Calculated properties

RPBE gives the Σ25 (534)[11-2] symmetric tilt grain boundary in fcc Al (remark: not checked against measurements) a work of separation into two free surfaces of 1.21 J/m².
RPBE gives the Σ5 (210)[001] symmetric tilt grain boundary in bcc Mo (remark: not checked against measurements) a work of separation into two free surfaces of 3.96 J/m².
r2SCAN gives the Σ9 [1-10] ATGB with (11 11 -1) and (-1-11) boundary planes in Rh (fcc) (remark: not checked against measurements) a work of separation into two free surfaces of 3.59 J/m².
RPBE predicts that the Σ17 (334)[1-10] symmetric tilt grain boundary in fcc Cu (remark: not checked against measurements; a lower structure may exist; may depend on the cell's size) has a work of separation into two free surfaces of 1.98 J/m².
r2SCAN gives the Σ17 [001](530) STGB of an fcc iridium bicrystal (remark: not checked against measurements) a work of separation into two free surfaces of 4.61 J/m².
RPBE gives the Σ11 (113)[1-10] symmetric tilt grain boundary in CsCl-type RhAl (remark: not checked against measurements) a work of separation into two free surfaces of 2.78 J/m².
PBEsol gives the bcc tungsten (110) junction containing 7 silicon atoms per square nanometre at the interface (stack given from the bottom upwards, close-packed rows aligned) (remark: the same calculation in r2SCAN missed its lab check; an idealized interface; the parted faces rebuild; a lower structure may exist) a W_sep at the weakest cut of 5.61 J/m².
r2SCAN predicts that the CsCl-type RuAl(110) / 7.9 Si atoms per nm² / CsCl-type RuAl(110) junction (listed from the bottom up, close-packed rows parallel) (remark: this method missed its lab check; an idealized interface; the parted faces rebuild; it has moments that may be an artifact) has a W_sep at the weakest cut of 4.16 J/m².
PBEsol gives the Σ41 (910)[001] symmetric tilt grain boundary in bcc Nb (remark: not checked against measurements; may depend on the cell's size) a work of separation into two free surfaces of 4.59 J/m².
r2SCAN predicts that the Σ59 (7-13)[11-2] symmetric tilt grain boundary in rock-salt TiC (remark: not checked against measurements) has a work of separation into two free surfaces of 3.00 J/m².
r2SCAN gives the hcp Ru(10-10) / 3.5 O atoms per nm² / hcp Ru(10-10) junction (listed from the bottom up, close-packed rows parallel) (remark: this method missed its lab check; an idealized interface) a W_sep at the weakest cut of 4.90 J/m².
PBEsol predicts that the (32-51) twin boundary of WC (WC structure) (remark: not checked against measurements; a lower structure may exist; may not be converged) has a work of separation into two free surfaces of 4.58 J/m².